{"formula": "CaTiF₆ (calcium hexafluorotitanate)", "case": "thin film exposing the (001) face, about 8 Å thick, with H for the outermost F", "xc": "LDA", "ionization potential (IP) [eV]": 6.97}